DFT results

With HSE06, we obtain for Ba₃Bi₂O₆ (barium bismuth oxide) (I4/mmm, no. 139) a computed band gap of 1.1 eV. With r²SCAN+rVV10, we obtain for Ca₂CuGa intermetallic (P2₁/m, no. 11) a computed band gap of 0.0 eV. With r²SCAN+U, we obtain for Zn₂CoTeO₆ (R3, no. 146) a computed band gap of 1.4 eV. Calculations on Sb4AsTe7 (P-3m1) with r²SCAN+rVV10 yield a computed band gap of 0.0 eV. Calculations on LaGaTe2 (P21/m) with G0W0 with spin-orbit coupling yield a computed band gap of 1.6 eV. With HSE06, we obtain for ZrRuH₃ (zirconium ruthenium hydride) (Cmcm, no. 63) a computed band gap of 0.0 eV. Calculations on CaTi₄N₆ (calcium titanium nitride) (C2/m, no. 12) with r²SCAN yield a computed band gap of 1.1 eV. Calculations on NaCaLuF6 (Imm2) with DD-r²SCANH with spin-orbit coupling yield a computed band gap of 12.4 eV. Calculations on CuSbSe (Pnma, no. 62) with HSE06 yield a computed band gap of 0.5 eV. Calculations on NaBi₄Cu₃W₈O₃₂ (P1̄, no. 2) with HSE06 yield a computed band gap of 2.6 eV. With HSEsol, we obtain for Ba2SnTe3 (C2/c) (no spin) a computed band gap of 2.1 eV. Calculations on Mg₂CdSeS₂ (Cmc2₁, no. 36) with HSE06 yield a computed band gap of 3.4 eV. With HSE06, we obtain for MgCd₂Se₂S (Imm2, no. 44) a computed band gap of 2.2 eV. With HSE06+D3, we obtain for CdI2-type SiS₂ a computed band gap of 2.2 eV. With DD-RSH-CAM with spin-orbit coupling, we obtain for La₂(HPO₃)₃ (Pnma, no. 62) a computed band gap of 9.4 eV. Calculations on Bi₁₄WO₂₄ (bismuth tungsten oxide) (P1, no. 1) with G0W0 with spin-orbit coupling yield a computed band gap of 3.8 eV. With HSEsol, we obtain for Cs₁₆Ag₈Sc₇InBr₄₈ (Fm3̄m, no. 225) a computed band gap of 3.2 eV. With GW (G0W0@r²SCAN), we obtain for Mg₂HgZnSe₄ (magnesium mercury zinc selenide) (I4̄2m, no. 121) (start: r²SCAN) a computed band gap of 2.5 eV. With r²SCAN, we obtain for Li₃MnNb₄O₁₂ (lithium manganese niobium oxide) (P1, no. 1) a computed band gap of 0.0 eV. With G0W0 with spin-orbit coupling, we obtain for PbGe₂I₆ (R3̄m, no. 166) a computed band gap of 2.7 eV. With HSE06, we obtain for Sc₂PbN (scandium lead nitride) (P6₃/mmc, no. 194) a computed band gap of 0.0 eV. Calculations on RuAsTe (P21/c) with HSE06 yield a computed band gap of 1.7 eV. Calculations on Ca₂LaRuO₆ (calcium lanthanum ruthenium oxide) (Pc, no. 7) with HSE06 yield a computed band gap of 2.9 eV. Calculations on MgBeSn2As4 (I-42m) with HSE06 with spin-orbit coupling yield a computed band gap of 0.7 eV.